Simulation summary

Compound & Symmetry & Case & Theory & Remark & Result \\
\hline
an adlayer of OH on Co/Si-terminated CoSi(100) & - & 1.17 nm² cell & r2SCAN+rVV10//rev-vdW-DF2 & not checked against measurements; the surface itself rearranges; the slab's lower magnetic state isn't used & mean energy of formation per adsorbate from H$_2$O(g) and H$_2$(g) at 8.5 per nm² -0.76 eV; mean energy of formation per adsorbate from H$_2$O(g) and H$_2$(g) at 13.7 per nm² -0.55 eV \\
loss of one H atom from adsorbed SiH$_2$Cl to the surface, forming SiHCl* and H*, on Si-terminated NbSi$_2$(10$\bar{1}$2) & - & - & rev-vdW-DF2 & this method missed its lab check & activation energy (E$_a$) relative to the adsorbed reactant state 0.13 eV \\
second transition state in the aqueous cleavage of the Ge-Ge bond of GeH2(GeH3)-GeH3 (a cluster model of germanium) by water & - & 3 further explicit waters, in pure water, direct path with no adduct; at this point: H transfer & B3LYP-D4/C-PCM & - & Ge–Ge distance to the leaving group 4.260 Å; modulus of the imaginary frequency ω$_i$ 651 1/cm \\
a-Ga-Zn-O (cation ratio Ga:Zn = 2:1) & - & Ga atom (neighbours O at 1.86, 1.89, 1.95, 1.95 and 1.99 Å; nearest metal Ga at 2.81 Å; 4.81 Å from the defect) at an O vacancy (charge +1; the missing O was bonded to 2 Ga and 1 Zn; nearest metals Zn at 1.9 Å, Ga at 2.1 Å, Ga at 2.3 Å, Ga at 3.5 Å and Zn at 3.8 Å) & HSE06 on r2SCAN geometries & a learned potential made the glass; this form is never the stable one in HSE06 & spin-up minus spin-down s-electron count in the atomic PAW sphere 0.002 electrons; n$_p$↑ − n$_p$↓ within the atomic PAW sphere 0.002 electrons; d-orbital spin population in the atom's PAW sphere 0.001 electrons \\
Al + Fe system (two neutral atoms in free space) & - & in the lowest electronic state located & scalar-relativistic r2SCAN & - & energy of the next electron configuration found above the lowest at 0.6 Å separation 0.30 eV; energy of the next electron configuration found above the lowest at 0.7 Å separation 0.20 eV; energy of the next electron configuration found above the lowest at 0.8 Å separation 0.23 eV; energy of the next electron configuration found above the lowest at 0.9 Å separation 0.72 eV; energy of the next electron configuration found above the lowest at 1 Å separation 0.91 eV; energy of the next electron configuration found above the lowest at 1.1 Å separation 0.13 eV \\
clean m-HfO$_2$($\bar{1}$11) & - & F atom (bonded to C, and to Hf of the surface; one of 2 alike) of intact adsorbed octafluorocyclobutane, θ = 0.76 nm⁻² & PBEsol ΔSCF on r2SCAN+rVV10 geometries & not checked against measurements & chemical shift ΔE$_b$ of the fluorine 1s binding energy relative to fluorine bonded to carbon in C$_4$F$_8$ vapour -0.60 eV \\
alpha-Al2O3 & R-3c & interstitial Co, net spin 1 μB at charge 0 and 0 μB at charge -1 & HISS & one charge is never the lowest (negative U); a lower electronic state was found; such values missed their lab check & Franck–Condon relaxation energy in charge state 0 after a vertical transition from charge state -1 2.00 eV; Franck–Condon relaxation energy in charge state -1 after a vertical transition from charge state 0 2.25 eV \\
the reaction cyclo[CH2CH2CH2CH2CH]* → cyclo[CH2CH2CH2CHCH]* + H* on Ru(0001) & - & - & optB88-vdW//rev-vdW-DF2 & not checked against measurements & ΔE$_r$ (each adsorbed species calculated separately) -0.53 eV \\
clean W(110) & - & (cyclopentadienyl)tris(dimethylamido)hafnium adsorbed on a full inhibitor layer of trichloro(propyl)silane (bound by Si(nPr)Cl3 → SiC3H7* + 3 Cl*; 1.3 per nm²), A = 1.48 nm², P = 10 Pa & transition-state theory on rev-vdW-DF2//r2SCAN+rVV10 & not checked against measurements; the inhibitors move aside, over an unknown barrier; with estimated vibrations & log10 of the equilibrium fractional coverage by the intact molecule at 250 °C, ignoring reactions -11.3 \\
thin melt-quenched TiN film on fcc Ir(100) & - & surface cell of 118 Å², layer of 44 atoms/nm², ensemble average over 2 samples & PBEsol + Boltzmann transport & the same calculation in r2SCAN missed its lab check; a learned potential made the layer; so thin a layer can crystallize, which makes the result depend on the cell & non-specularity 1 − p of electron scattering (0 if specular) 0.681; excess resistivity × film thickness per surface, thick-film limit 5.00 μΩ cm nm \\
Gd/Ta co-substituted ZrO$_2$ (monoclinic, P21/c) with cation fractions of 3.12% and 3.12%, respectively & - & cell and ions relaxed to zero stress, single Zr$_{30}$GdTaO$_{64}$ SQS cell & r2SCAN+rVV10 & not checked against measurements & pseudocubic short-axis length 5.132 Å; length of the middle pseudocubic axis 5.239 Å; length of the longest pseudocubic cell edge 5.288 Å \\
H/Si(110) (1 H on each first-layer Si) & - & reaction Si-H* + SiHCl3 → Si-SiCl3* + H2, A = 1.25 nm² per cell & r2SCAN+rVV10 & - & length of the new Si-Si bond in the product 2.36 Å \\
amorphous In-Ga-Zn-O (In:Ga:Zn = 3:1:2) & - & O atom (bonded to 2 In and 2 Zn at 2.00 to 2.16 Å), no defects, quench #1 & r2SCAN with semicore states & such values missed their lab check; a learned potential made the glass & C_Q(¹⁷O) -1.09 MHz \\
non-crystalline InGaZnO$_4$ carrying 6.9 OH per nm² of surface & - & surface Zn atom (bonded to 3 O, and to Cl of the adsorbate; 3.3 Å below the adsorbate-free surface's top heavy atom) beside reacted GaCl3 (split into Cl2Ga (on O) and Cl (on Zn)), θ = 0.86 nm⁻² & r2SCAN ΔSCF on r2SCAN+rVV10 geometries & its lab check passed, but had no case like this; one small patch, and a learned potential made the glass; the surface is metastable, as it has a lower form; other products may be lower & ΔBE(Zn 2p3/2) vs. the substrate peak 0.26 eV; initial-state part of BE(Zn 2p3/2) − BE(substrate Zn 2p3/2) 0.22 eV; final-state term of ΔE$_B$(Zn 2p3/2) relative to the substrate peak 0.04 eV \\
dissociation of adsorbed CH$_3$CH$_2$CH$_2$ into CH$_3$CHCH$_2$* and H* on Si-terminated C54 TiSi$_2$(111) & - & - & harmonic transition-state theory on RPBE//rev-vdW-DF2 & - & log10 k$_f$(200 °C) in s⁻¹ 0.4; log10 k$_f$(300 °C) in s⁻¹ 2.6; log10 k$_f$(400 °C) in s⁻¹ 4.2; log₁₀(k_−1/s⁻¹), reverse step, per site with θ = 1 for each reacting adsorbate, T = 300 °C 8.7 \\
gaseous IrCl2Br⁻ & - & doublet, anion of: bromodichloroiridium & PBE0-D3(BJ)//ωB97X-D3(BJ) & a ground state's spin is unsure & quartet–doublet electronic energy gap (E$_Q$ − E$_D$) 0.11 eV \\
bixbyite-type Y$_2$O$_3$(111) prehydroxylated with 3.1 OH/nm² in bridge sites, after uptake of 2.1 HF/nm² & - & surface area of 1.94 nm² per cell & r2SCAN+rVV10 & - & mean q$_{Bader}$ of added F (bound to 4 Y, at least one of them > 0.6 Å above the F) -0.84 e; mean length of the bonds from added F to its Y neighbours (4 bonded, one or more over 0.6 Å higher than the F) 2.362 Å \\
hafnium-alloyed rutile TiO$_2$ containing 1 Hf in place of Ti per 8 formula units & - & coherent (110) epilayer on IrO$_2$, Cm symmetry, axes referred to the ideal rutile cell, a ≤ b, monodomain, constant-strain response at 0 K & DFT-LDA & the same calculation in r2SCAN+rVV10 missed its lab check; functionals give different space groups; for one orientation of the dopants; the cell is polar, so this may be a frozen ferroelectric's response; undoped rutile TiO2 comes out much too soft & mean static relative permittivity 225; static out-of-plane permittivity 203; static dielectric constant along a 264; static dielectric tensor component ε$_{bb}$ 264; ε$_c$(0) 147 \\
a-In-Ga-O (cation ratio In:Ga = 3:1) & - & O atom (bonded to 3 In and 1 Ga; 3.43 Å from the defect) at interstitial H (charge -1; as H on metal; nearest metals Ga at 1.7 Å, In at 1.7 Å, Ga at 2.6 Å, In at 2.9 Å and In at 3.4 Å) & r2SCAN meta-GGA & such values missed their lab check; a learned potential made the glass; usually not the lowest form at this charge; includes a lasting rearrangement of the glass & C_Q(¹⁷O) 2.38 MHz; quadrupolar asymmetry 0.08 \\
amorphous In-Ga-Zn-O (In:Ga:Zn = 2:2:1) & - & O atom (bonded to 2 In and 1 Zn; 1.62 Å from the defect) at interstitial H (charge -1; as a hydroxyl; nearest metals Ga at 2.3 Å, In at 2.5 Å, In at 2.7 Å, In at 2.9 Å and Zn at 3.2 Å) & HSE06 on r2SCAN geometries & such values missed their lab check; a learned potential made the glass; metals trap two of the electrons, and in HSE06 such forms are almost never as stable as charge +1 & C_Q(¹⁷O) 4.27 MHz \\
excess K atom in non-crystalline Ga$_2$O$_3$ & - & net charge +1, mean of the cells & r2SCAN meta-GGA & a learned potential made the glass & Q$_{Bader}$(K) at the saddle point of the migration path 0.81 e; M$_{tot}$ (migration transition state) 0 Bohr magnetons; nearest-neighbour distance of K at the migration saddle point 2.41 Å; strain energy of the amorphous host at the migration saddle point 2.90 eV \\
Co deposition on an Co(0001) substrate by thermal ALD with sequential exposures to Co$_2$(CO)$_8$ and then H$_2$O & - & doses: 10 Pa for 2 s then 100 Pa for 10 s, with 5 s purges & a mean-field microkinetic model on r2SCAN+rVV10//rev-vdW-DF2 (worse than guessing on published processes) & this model missed its lab check; the model has no sink for the precursor's carbon, so any that stays limits growth; unlimited, CVD-like growth from an endless supply of gas, with solid C favoured & net growth per cycle (GPC) of Co at 200 °C 39000 atoms/nm²; net growth per cycle (GPC) of Co at 300 °C 170000 atoms/nm²; net growth per cycle (GPC) of Co at 400 °C 160000 atoms/nm² \\
amorphous In-Ga oxide (In:Ga = 1:1) & - & Ga atom (bonded to 4 O; 3.43 Å from the defect) at interstitial H (charge +1; as a hydroxyl; nearest metals Ga at 2.5 Å, Ga at 2.6 Å, In at 2.7 Å, In at 3.0 Å and In at 3.0 Å) & LAK on r2SCAN geometries & such values missed their lab check; a learned potential made the glass & ⁷¹Ga C_Q 16.2 MHz \\
V_O–2H complex near the a-SiO$_2$/a-InGaZnO$_4$ interface in model 2 & - & at a depth of 5.7 Å in amorphous SiO$_2$ from interface 2 & r2SCAN meta-GGA & one site in one model; the passivant doesn't stay bonded at the defect; includes a wider rearrangement of the stack; an unsure charge correction; not checked against measurements & energy required to remove 2 H as free atoms, with E$_F$ at the VBM of amorphous InGaZnO$_4$ 8.53 eV; total detachment energy of 2 H to free atoms, Fermi level at midgap of amorphous InGaZnO$_4$ 7.02 eV \\